First-principles data

compound  symmetry  case  method  remark  formation energy [eV/atom]
ordered RuPSe0.5S0.5  No. 7  2/2 SL  SevenNet-l3i5 (machine-learned potential)  -  -0.53
ordered Fe2In0.5Ga0.5  No. 164  2/2 SL  r²SCAN  -  0.04
LiPd2 intermetallic  No. 227  -  MS0  -  -0.25
AgPtCu2  P2/m  1 + 1 superlattice  PET-OMat-S (machine-learned potential)  -  -0.01
Y6PdPtZn4 intermetallic  No. 47  2/2 SL  PET-OMat-S (machine-learned potential)  -  -0.62
ordered Cs0.5Na0.5ZnAs0.5P0.5  No. 6  2/2 SL  PET-OMat-S (machine-learned potential)  -  -0.39
AgAlO2  P63/mmc  -  GGA-PBEsol  -  -2.02
Ta4VWMn2 intermetallic  No. 123  1/1 SL  optB88-vdW  doubtful: it includes the strain energy of another functional's geometry  -0.14
ordered Hf0.5Zr0.25Ti0.25Si  No. 6  -  r²SCAN  -  -0.86
ordered Mg2.5Cd2.5Y  No. 47  1/1 SL  r2SCAN+rVV10  doubtful: it includes the strain energy of another functional's geometry  -0.18
La2VWN4 (lanthanum vanadium tungsten nitride)  No. 47  3/3 SL  r²SCAN  -  -1.27
MnCoRu4Sb2  P4/mmm  1 + 1 superlattice  GGA-PBEsol  -  0.12